First-principles data

1. L12 Ni3Pt in Pm-3m: r²SCAN electronic density of states near the Fermi level (within about 0.2 eV) 1.232 states/eV per atom, mean carrier speed at the Fermi energy 2.964 10⁵ m/s, DOS spin polarization near EF -74.60 %, highest spin magnetic moment among all atomic sites 0.949 μ_B
2. ordered Hf0.6Ti0.4N in R-3m, No. 166, +2% uniaxial deformation along [0001]: GGA-PBE electronic density of states near the Fermi level (within about 0.2 eV) 0.368 states/eV per atom, elastic strain energy 4.499 meV/atom, uniaxial stress (tension positive) 6.823 GPa
3. Y2RhZn in P4/mmm, -1.5% biaxial strain in the (001) plane: r²SCAN electronic density of states near the Fermi level (within about 0.2 eV) 0.630 states/eV per atom
4. L12 YAl3 in Pm-3m: PBEsol+SOC electronic density of states near the Fermi level (within about 0.2 eV) 0.338 states/eV per atom, mean carrier speed at the Fermi energy 7.371 10⁵ m/s
5. Pt6AgZn in P4/mmm: GGA-PBEsol electronic density of states near the Fermi level (within about 0.2 eV) 0.775 states/eV per atom
6. MoSb in P-6m2: GGA-PBE electronic density of states near the Fermi level (within about 0.2 eV) 0.496 states/eV per atom, mean carrier speed at the Fermi energy 5.114 10⁵ m/s, G_VRH 73.43 GPa, polycrystalline Young's modulus (Hill) 187.7 GPa, c11 186.4 GPa, c12 84.40 GPa
7. AlGa4TaTi4 in C2/m, No. 12: GGA-PBE electronic density of states near the Fermi level (within about 0.2 eV) 0.668 states/eV per atom
8. TaTi4C5 in I4/mmm, No. 139: WC electronic density of states near the Fermi level (within about 0.2 eV) 0.219 states/eV per atom
9. Ta4NbN5 in Amm2, -2% biaxial strain in the (001) plane: GGA-PBE electronic density of states near the Fermi level (within about 0.2 eV) 0.045 states/eV per atom, elastic strain energy 22.14 meV/atom, average in-plane normal stress (+ tensile, − compressive) -16.61 GPa
10. BiZr6Sb in P-6m2, No. 187: GGA-PBE (remark: doubtful: the average over energy may be far from the value at the Fermi level itself, and can even change the other way) electronic density of states near the Fermi level (within about 0.2 eV) 1.213 states/eV per atom
11. Ta3HfSi4 in Pmmm, No. 47, pressure: 20 GPa: r²SCAN electronic density of states near the Fermi level (within about 0.2 eV) 0.373 states/eV per atom
12. NbLaO3 in Pm-3m, No. 221: r²SCAN electronic density of states near the Fermi level (within about 0.2 eV) 0.475 states/eV per atom, G_VRH 35.95 GPa, polycrystalline Young's modulus (Hill) 101.7 GPa, c11 354.3 GPa, c12 122.2 GPa, c44 11.79 GPa